1. In3Al2AsSb4 (R3m): HSE06 hybrid DFT theoretical electronic band gap 0.27 eV